DFT results

According to r2SCAN, an O atom (bonded to 1 In and 2 Ga; 3.89 Å from the defect) at an O vacancy (charge 0; the missing O was bonded to 2 In and 1 Zn; nearest metals In at 1.8 Å, Zn at 2.1 Å, In at 2.5 Å, Ga at 3.1 Å and Ga at 3.6 Å) in InGaZnO₄ (amorphous, low density, 5.24 g/cm³) (remark: not checked against measurements; a learned potential made the glass; with the core hole its sign may differ) has an initial-state contribution to the O 1s binding energy shift from the average over O atoms in the defect-free film of 0.13 eV and an O 1s binding energy shift in the initial-state approximation, relative to the same atom without the defect of -0.07 eV.